rev-vdW-DF2 predicts that rhombohedral magnesium metastannate (MgSnO3) (#160) (+2% biaxial strain parallel to (0001), zero out-of-plane strain) has a mean distance to the nearest neighbour of 2.060 Å, a shortest distance from O to its first shell of neighbours of 1.924 Å and a longest distance from O to its first shell of neighbours of 2.157 Å.
PBE+SOC gives hexagonal Hg3Ba3As2P (#174) (remark: doubtful: it includes the strain energy of another functional's geometry) an energy of formation of -0.79 eV per atom.
r²SCAN+rVV10 gives dhcp Co (P63/mmc) a computed band gap of 0.00 eV. When Co (phase not stated) is measured, the band gap is 0 eV (a metal, no gap).
DFT (r2SCAN) predicts that monoclinic PtCoGeSi (#4) has a volume of 13.5 Å³ per atom.
PBE+U predicts that cubic Zr4Mn3CaO12 (#204) has a net moment of 0.25 μB per atom.
PET-MAD-S 1.6 (machine-learned potential) predicts that monoclinic GaInTeSe (#10) (uniaxial [001] strain of -0.8%) has an energy relative to the unstrained cell of 0.256 meV/atom and a uniaxial stress, positive in tension of -0.400 GPa.
DFT (r2SCAN) gives cubic Co4HgCdO8 (#216) a computed band gap of 1.41 eV.
PET-MAD-S 1.6 (machine-learned potential) predicts that rhombohedral Ga5AsSb4 (#160) (remark: without LO-TO splitting) has a top optical phonon of 256 cm⁻¹.